Computed values

tetragonal SmMn$_2$Si$_2$ (I4/mmm)
functional: r²SCAN
λ$_{dip}$ (reflectance): 410 nm
reflectance at the local minimum of the reflection spectrum: 43 %